First-principles data

With GGA-PBEsol, we obtain for wurtzite Ga0.75Sc0.25N with O on 12.5% of the anion sites and compensating vacancies on 4.17% of the cation sites (stress-free, one quasi-random Ga34Sc12N42O6 cell) (remark: not checked against measurements) a kt² of 7.4 %.